Calculations on the reaction Ge2H6(g) → GeH3* + GeH3* (dissociative adsorption) at the two atoms of one dimer (bare Si and bare Si) on otherwise Cl-terminated Si(001)-(2×1) (2.36 nm² supercell) with r2SCAN+rVV10 yield a Ge-Si distance at the transition state (a bond that the reaction forms, shorter of two) of 2.57 Å, a Ge-Si distance at the transition state (a bond that the reaction forms, longer of two) of 3.39 Å, a Ge-Ge distance at the transition state (a bond that the reaction breaks) of 2.61 Å and a lower bound on the transition state's imaginary frequency of 346 cm-1.
Calculations on one CO2 molecule in hydrogenated amorphous silicon, with 10% H (modelled as H12Si108) (at one cell's lowest site, centred 2.11 Å from the nearest atom of the undisturbed glass, closest contact O to H 2.26 Å, at rest) with r2SCAN+rVV10 (remark: a learned potential made the glass; for the intact gas, which may also react with the glass) yield a harmonic wavenumber of the guest with the glass held still (highest mode) of 2390 cm-1, a harmonic wavenumber of the guest with the glass held still (2nd highest mode) of 1350 cm-1, a harmonic wavenumber of the guest with the glass held still (3rd highest mode) of 590 cm-1, a harmonic wavenumber of the guest with the glass held still (4th highest mode) of 560 cm-1, a harmonic wavenumber of the guest with the glass held still (5th highest mode) of 180 cm-1 and a harmonic wavenumber of the guest with the glass held still (6th highest mode) of 160 cm-1.
Calculations on the pre-reactive complex for the protonolysis reaction AlH(CH3)2 + N2H4 → Al(NH2NH)(CH3)2 + H2 in the gas phase (spin singlet) with ωB97X-D3(BJ) yield an entropy at 298 K and 1 bar relative to the separated reactants of -160.9 J/(mol K) and a total Hirshfeld charge on the first reactant's atoms of -0.29 e.
Calculations on F trapped at a vacancy of Si in TiSi2 (space group Cmcm) (the lowest of the inequivalent Si sites, F next to 3 Ti and 3 Si, including the vacancy's formation, F taken from HF with release of H2, removed Si referred to the pure element) with RPBE on rescaled r2SCAN geometries (remark: not checked against measurements) yield a solution energy (without zero-point energy) of 1.86 eV and a solution energy (with zero-point energy from r2SCAN) of 1.81 eV.
With r2SCAN+rVV10, we obtain for a free-standing (100) film of 8 cation layers cut from tetragonal (P42/nmc) Hf0.5Zr0.5O2 (indexed on a 3.6 × 3.6 × 5.2 Å cell, Hf and Zr in alternate planes, in-plane lattice relaxed, with areas as cut, bare) (remark: not checked against measurements; the film left that phase as it relaxed, and what it became depends on the search) an excess energy per surface area (mean of both faces, relative to the crystal) of 1.168 J/m², an energy relative to the bulk monoclinic (P21/c) phase of 432.5 meV per cation and a magnitude of the difference between its faces' vacuum levels of 0.00 eV.
With ωB97M-V//ωB97X-D3(BJ), we obtain for the gas-phase silylation TiF4 + SiH4 → Ti(SiH3)F3 + HF a Eckart tunneling factor at the highest transition state (100 °C) of 1.5, a Eckart tunneling factor at the highest transition state (200 °C) of 1.3, a Eckart tunneling factor at the highest transition state (300 °C) of 1.2 and a Eckart tunneling factor at the highest transition state (400 °C) of 1.1.
Calculations on Al(CH3CH(CH2)CH3)3 on Al-terminated Al3Ti(110) with detailed balance with unit sticking on optB88-vdW//rev-vdW-DF2 (remark: the same calculation in rev-vdW-DF2 missed its lab check on binding energies) yield a log10 of the desorption rate constant in s⁻¹ (200 °C) of 7.0, a log10 of the desorption rate constant in s⁻¹ (300 °C) of 9.1 and a log10 of the desorption rate constant in s⁻¹ (400 °C) of 10.5.
With r2SCAN+rVV10, we obtain for an N atom (in NH2; bonded to 2 H, and to O of the surface; accepting an H bond from O) of reacted NH (turned into NH2 (with H from the slab, on O)) on hydroxyl-covered (0001) face of alpha-Al2O3 bearing 15.3 bridged OH groups per square nanometre (surface coverage 0.73 nm⁻²) (remark: other products may be lower) a bond length N-H of 1.02 Å, a bond length N-O (to the surface) of 1.43 Å, a hydrogen-bond length from H to its acceptor (accepted from O) of 2.00 Å and a height above the adsorbate-free surface's top heavy atom of 1.3 Å.